Computed values

1. clean silicon (100) surface with buckled Si-Si dimers and p(2×2) periodicity, etch step COF2(g) → COF (on 2 Si) + F (on 1 Si) (COF2 breaking its C-F bond), lateral cell area of 1.18 nm²: RPBE//r2SCAN+rVV10 (remark: not checked against measurements) adsorption energy before reaction (negative if bound) -0.77 eV, reaction energy (from the separated reactants to the product) -2.33 eV
2. Ge(100) (2×1) surface with two H per dimer, one on each dimer atom, reaction Ge-H* + ZnEt2 → Ge-ZnEt* + C2H6 (ligand exchange on a hydrogen-ended surface), 1.28 nm² slab cell: r2SCAN+rVV10 (remark: not checked against measurements) adsorption energy before reaction (negative if bound) -0.58 eV, reaction energy (from the separated reactants to the separated products) -1.29 eV, reaction energy (from the separated reactants to the adsorbed products, before desorption) -1.53 eV, desorption energy of the gaseous product 0.24 eV
3. hydroxylated (101) surface of α-cristobalite SiO2 with 4.9 single silanol groups nm⁻², etch step (*O)3Si(OH) + HCl(g) → (*O)3SiCl + H2O(g) (HCl replacing OH), lateral cell area of 1.63 nm²: RPBE//r2SCAN+rVV10 (remark: not checked against measurements) adsorption energy before reaction (negative if bound) -0.14 eV, reaction energy (from the separated reactants to the separated products) 0.17 eV, reaction energy (from the separated reactants to the separated products, at the best site found) 0.13 eV, reaction energy (from the separated reactants to the adsorbed products, before desorption) 0.10 eV, desorption energy of the gaseous product 0.07 eV